compound & symmetry & case & functional & remark & surface formation energy [J m⁻²] \\
\hline
La$_{2}$Pd$_{6}$B (0001) surface & No. 166 & film thickness 5.1 Å & SevenNet-0 (machine-learned potential) & doubtful & 0.75 \\
LaVNiP$_{2}$ (100) surface & No. 119 & film thickness 5.7 Å & PET-OMat-S (machine-learned potential) & - & 1.42 \\
InAl$_{3}$AsSb$_{3}$ (010) surface & No. 8 & film thickness 6.5 Å & optPBE-vdW & doubtful: it includes the strain energy of another functional's geometry & 0.61 \\
ScAu$_{8}$Ag$_{2}$ (100) surface & No. 12 & film thickness 7.1 Å & PET-MAD-S 1.6 (machine-learned potential) & - & 1.02 \\